{"compound": "clean W(110) surface", "system": "full inhibitor layer of diethyl disulfide (bound by Et2S2 → 2 C2H5S*), 1.48 nm² cell, 2.7 molecules per nm²", "method": "r²SCAN+rVV10", "average S-W bond length to the surface [Å]": 2.45, "Bader charge of the largest adsorbed moiety of a molecule, averaged over the molecules [e]": -0.62, "change in the cell's dipole moment from the uninhibited surface (positive if its positive end points outward) [e Å]": 1.83}